r2SCAN run on a-Zn0.73Ga0.14In0.07Sn0.06Ox (remark: a learned potential made the glass) finished: static dielectric constant = 12.934
r2SCAN run on a-Al-Si-O-N (cation ratio Al:Si = 89:11, N/(N+O) = 0.42) (remark: a learned potential made the glass) finished: static dielectric constant = 9.395
r2SCAN run on a-Hf0.57Si0.34Sc0.09Ox (remark: a learned potential made the glass) finished: static dielectric constant = 13.233
r2SCAN run on amorphous In55Sn45 oxide (remark: a learned potential made the glass) finished: static dielectric constant = 15.134
r2SCAN run on a-Hf0.51Ti0.28Si0.14La0.07Ox (remark: a learned potential made the glass) finished: static dielectric constant = 17.903
r2SCAN run on a-Si-B-O-N (cation ratio Si:B = 65:35, N/(N+O) = 0.38) (remark: a learned potential made the glass) finished: static dielectric constant = 5.053
r2SCAN run on amorphous Ti51Zr24Nb20La5 oxide (remark: a learned potential made the glass) finished: static dielectric constant = 26.718
r2SCAN run on amorphous Zn33Ga28Sn21In18 oxide (remark: a learned potential made the glass) finished: static dielectric constant = 13.868
r2SCAN run on amorphous La65Si35 oxide (remark: a learned potential made the glass) finished: static dielectric constant = 16.420
r2SCAN run on a-Y0.38Zn0.36Si0.26Ox (remark: a learned potential made the glass) finished: static dielectric constant = 11.877
r2SCAN run on a-HfBaOx (Hf:Ba = 77:23) (remark: a learned potential made the glass) finished: static dielectric constant = 16.874
r2SCAN run on a-Si0.602C0.108N0.29:H (7 at.% H, 2.392 g/cm3) (remark: a learned potential made the glass) finished: static dielectric constant = 11.780
r2SCAN run on a-As–Se–S (39 at.% As, 21 at.% Se and 40 at.% S) (remark: a learned potential made the glass) finished: static dielectric constant = 8.832
r2SCAN run on a-Ge–Se–S (6 at.% Ge, 37 at.% Se and 57 at.% S) (remark: a learned potential made the glass) finished: static dielectric constant = 5.879
r2SCAN run on a-Si0.433C0.567:H (33 at.% H, 2.379 g/cm3) (remark: a learned potential made the glass) finished: static dielectric constant = 7.474
r2SCAN run on a-La0.66Hf0.22Ba0.12Ox (remark: a learned potential made the glass) finished: static dielectric constant = 22.804